First-principles data

Q: What does PBEsol give for Nb6NiGa (space group Pm-3)?
A: The energy of formation is -0.1 eV/atom.

Q: What does SevenNet-l3i5 (machine-learned potential) give for SrScIr2Ga2 (space group P-3m1)?
A: The energy of formation is -0.7 eV/atom.

Task: estimate the PBEsol result for LaCuAuSn2 (space group I-4m2).
Answer: energy of formation -0.5 eV/atom

Q: What does SevenNet-0 (machine-learned potential) give for Co2Ga3 (space group P-4c2)?
A: The energy of formation is -0.2 eV/atom.

Q: What does PET-OMat-S (machine-learned potential) give for V5CuOs4 (space group P4/mmm)?
A: The energy of formation is -0.2 eV/atom.

Task: estimate the OFR2 result for WFe6Ir (space group P4/mmm) (remark: doubtful: it includes the strain energy of another functional's geometry).
Answer: energy of formation 0.0 eV/atom

Task: estimate the LDA result for NbIr (space group P2/m) (remark: doubtful: it includes the strain energy of another functional's geometry).
Answer: energy of formation -0.5 eV/atom

Task: estimate the vdW-DF2 result for HfSnSi2O8 (space group I-4m2).
Answer: energy of formation -2.7 eV/atom

Task: estimate the r²SCAN result for Cd3CaO4 (space group Cmmm).
Answer: energy of formation -1.8 eV/atom

Task: estimate the r²SCAN result for K2NbBr4I2 (space group I4/mmm).
Answer: energy of formation -1.4 eV/atom

Task: estimate the r²SCAN result for Hg6S5Te (space group C2).
Answer: energy of formation -0.2 eV/atom

Q: What does PBEsol give for Mg2Zn3Se5 (space group Imm2)?
A: The energy of formation is -0.9 eV/atom.